Computed values

| Compound | Symmetry | System | Theory | ε(0) |
|---|---|---|---|---|
| Be1 Cd1 Se2 | Cm | at a pressure of 1 GPa | r2SCAN | 9.3 |